1. N on O's site with added H near the interface of amorphous Al2O3 on amorphous In3GaZn2O8, 0.1 Å into the amorphous In3GaZn2O8 from interface 1: TASK (remark: one site in one model; the glass itself may hold the carrier; the passivant doesn't stay bonded at the defect; includes a wider rearrangement of the stack; its depth differs with its charge; the same calculation in HSE06 missed its lab check) transition level above valence band of amorphous In3GaZn2O8 (+5/0) 0.86 eV
2. N on O's site near the interface of amorphous HfO2 on amorphous In3GaZn2O8, 6.4 Å into the amorphous In3GaZn2O8 from interface 1: TASK (remark: one site in one model; the glass itself may hold the carrier; includes a wider rearrangement of the stack; its depth differs with its charge; the same calculation in HSE06 missed its lab check) transition level above valence band of amorphous In3GaZn2O8 (+5/+4) 0.29 eV, transition level above valence band of amorphous In3GaZn2O8 (+4/+2) 0.32 eV